First-principles data

formula & case & method & remark & result \\
\hline
pristine W(110) & dimethylbis(methylcyclopentadienyl)hafnium adsorbed on a full inhibitor layer of acetic acid (bound by AcOH → C2H3O2* + ½ H2; 7.4 per nm²), less one molecule per cell,, 1.48 nm² cell, gas at 10 Pa & transition-state theory on optB88-vdW//r2SCAN+rVV10 & not checked against measurements; its electronic state is in doubt; with estimated vibrations & log10 of the equilibrium fractional coverage by the intact molecule at 250 °C, ignoring reactions -9.5 \\
amorphous HfO2 surface with an OH density of 6.7 nm⁻² & reaction [C4H9S]* + HfCpCl3 → Cl* + [C4H9S]Hf(C5H5)Cl2 (HfCpCl3 = trichloro(cyclopentadienyl)hafnium) at a full inhibitor layer of butanethiol (bound by BuSH + OH* → C4H9S* + H2O; 3.3 per nm²), 1.19 nm² cell & HSE06-D3(BJ)//r2SCAN+rVV10 & not checked against measurements; from a constrained structure, not a true saddle; one patch of a glass that a learned potential made; the constraint may raise the top; the products lie above the transition state & E_TS − E(separated reactants) -0.32 eV \\
methylated amorphous SiO2 with 2.8 Si-CH3/nm² and 1.4 OH/nm² (model of SiOCH) & reaction O-H* + Al(iBu)3 → O-Al(iBu)2* + isobutane (Al(iBu)3 = triisobutylaluminium) at a full inhibitor layer of (dimethylamino)trimethylsilane (bound by SiMe3(NMe2) + H* → SiC3H9* + C2H7N; 0.7 per nm²), 1.45 nm² cell, gas at 10 Pa & transition-state theory on r2SCAN+rVV10 & not checked against measurements; one patch of a glass that a learned potential made; the slab may have a lower form; with estimated vibrations & activation energy for reaction out of the adsorbed state from the Arrhenius equation at 250 °C 1.38 eV; log₁₀ of the Arrhenius prefactor for the surface reaction starting from the adsorbed state, in s⁻¹, at 250 °C 11.7; log10 k_fwd (k_fwd in s⁻¹, adsorbed reactant) at 250 °C -1.6; lg(k_rev/s⁻¹), T = 250 °C -11.0; log10 of the probability of reaction per gas-surface collision at 250 °C -14.1 \\
clean (100) surface of TiN & reaction [C6H5O3P]H* + MoCl5 → [C6H5O3P]MoCl4* + HCl at a full inhibitor layer of phenylphosphonic acid (bound by PhPO3H2 → PC6H6O3* + ½ H2; 4.5 per nm²), less one molecule per cell,, 1.78 nm² cell & r2SCAN+rVV10 & an unconfirmed saddle & reacting H-Cl distance at the transition state 1.30 Å; reacting Mo-O distance at the transition state 2.11 Å; reacting O-H distance at the transition state 2.19 Å; reacting Mo-Cl distance at the transition state 2.72 Å \\
bare Ru(0001) & reaction CH3O3S* + H2O → MeSO3H + OH* at a full inhibitor layer of methanesulfonic acid (bound by MeSO3H → CH3SO3* + ½ H2; 5.7 per nm²), 1.57 nm² cell, gas at 10 Pa & transition-state theory on optB88-vdW//r2SCAN+rVV10 & r2SCAN+rVV10 missed its lab check on layers' densities and losses; the reference surface relaxed to a lower form & E_a for desorption of the gaseous product (Arrhenius, 250 °C) 1.15 eV; log10 k in s⁻¹ for the product desorption step at 250 °C 5.6 \\
bare Cu(111) & hydridodimethylaluminium adsorbed on a full inhibitor layer of aniline (bound by aniline → C6H6N* + ½ H2; 5.4 per nm²), 1.48 nm² cell, gas at 10 Pa & transition-state theory on optB88-vdW//r2SCAN+rVV10 & not checked against measurements; with estimated vibrations & log10 of the equilibrium fractional coverage by the intact molecule at 250 °C, ignoring reactions -7.9 \\